the aqueous conversion of [Sb(C6H4O2)(OH)(H2O)] (seesaw, singlet, ligand bound by 2 phenolic O) to [Sb(C6H4O2)(OH)] (trigonal pyramidal, singlet, ligand bound by 2 phenolic O) (balanced by liquid water; ligand, in any protonation state: catecholate) was studied in ωB97M-V/SMD//B3LYP-D4 with no outer waters (remark: not checked against measurements), where its standard Gibbs energy change at 25 °C equals -4.5 kJ mol⁻¹.
Within LC-ωPBE-D3(BJ)/SMD//B3LYP-D4 with no outer waters, the aqueous conversion of [Zr(NH2O)(OH)(H2O)5]²⁺ (distorted dodecahedral, singlet, ligand bound by 1 O on N and 1 amine N) to [Zr(NH2OH)(OH)2(H2O)3]²⁺ (octahedral, singlet, ligand bound by 1 O on N, protonated at amine N) (balanced by liquid water; ligand, in any protonation state: hydroxylamine) (remark: not checked against measurements) is found to have a standard Gibbs energy change at 25 °C of -1.0 kJ mol⁻¹.
Within ωB97M-V/SMD//B3LYP-D4 with no outer waters, the aqueous conversion of [Hf(SO4)(H2O)7]²⁺ (square antiprismatic, singlet, ligand bound by 1 sulfuryl O) to [Hf(HSO4)(OH)(H2O)6]²⁺ (square antiprismatic, singlet, ligand bound by 1 sulfuryl O, protonated at sulfuryl O) (balanced by liquid water; ligand, in any protonation state: sulfate) (remark: not checked against measurements) is found to have a standard Gibbs energy change at 25 °C of 12.1 kJ mol⁻¹.
Within ωB97M-V/SMD//B3LYP-D4 with no outer waters, the aqueous conversion of [Ge(HPO4)(OH)4]²⁻ (trigonal bipyramidal, singlet, ligand bound by 1 phosphoryl O, protonated at phosphoryl O) to [Ge(PO4)(OH)3]²⁻ (trigonal bipyramidal, singlet, ligand bound by 2 phosphoryl O) (balanced by liquid water; ligand, in any protonation state: phosphate) (remark: not checked against measurements) is found to have a standard Gibbs energy change at 25 °C of 5.4 kJ mol⁻¹.
Within ωB97M-V/SMD//B3LYP-D4 with no outer waters, the aqueous conversion of [Cu(NO3)(H2O)5]⁺ (octahedral, doublet, ligand bound by 1 O) to [Cu(NO3)(H2O)4]⁺ (square pyramidal, doublet, ligand bound by 1 O) (balanced by liquid water; ligand, in any protonation state: nitrate) (remark: not checked against measurements) is found to have a standard Gibbs energy change at 25 °C of 3.7 kJ mol⁻¹.
Within PBE0-D3(BJ)/SMD//B3LYP-D4 with no outer waters, the aqueous conversion of [Al(C2H3O3)(H2O)4]²⁺ (octahedral, singlet, ligand bound by 1 alcohol OH and 1 carboxyl O, protonated at coordinated alcohol O) to [Al(C2H3O3)(H2O)5]²⁺ (octahedral, singlet, ligand bound by 1 carboxyl O, protonated at alcohol O) (balanced by liquid water; ligand, in any protonation state: glycolate) (remark: not checked against measurements) is found to have a standard Gibbs energy change at 25 °C of 24.2 kJ mol⁻¹.
Within PBE0-D3(BJ)/SMD//B3LYP-D4 with no outer waters, the aqueous conversion of [Ta(C6H6O7)(OH)3(H2O)] (distorted octahedral, singlet, ligand bound by 1 alcohol O and 1 carboxyl O, protonated at carboxyl O ×2) to [Ta(C6H6O7)(OH)3] (octahedral, singlet, ligand bound by 1 alcohol O and 2 carboxyl O, protonated at carboxyl O ×2) (balanced by liquid water; ligand, in any protonation state: citrate) (remark: not checked against measurements) is found to have a standard Gibbs energy change at 25 °C of -1.0 kJ mol⁻¹.
the aqueous conversion of [RuOF3(OH)(H2O)] (octahedral, singlet) to [RuOF3(OH)] (trigonal bipyramidal, singlet) (balanced by liquid water) was studied in ωB97M-V/SMD//B3LYP-D4 with 12 explicit outer waters and a learned potential's vibrations (remark: not checked against measurements; unsure by about 10 kJ/mol; a closed shell was kept, though an open one is lower), where its standard Gibbs energy change at 25 °C equals 28.0 kJ mol⁻¹.